First-principles data

formula & symmetry & case & theory & remark & formation energy [eV] \\
\hline
rhombohedral CsLaSTe & R3m, rhombohedral & neutral V_Cs, 28-atom cell, from the pure elements & hybrid DFT (HSE06) & doubtful: it includes the strain energy of another functional's geometry & 3.02 \\
tetragonal YAl6 & P4/nbm, tetragonal & neutral O_i, 28-atom cell, Al-rich & DFT-PBEsol & - & -3.45 \\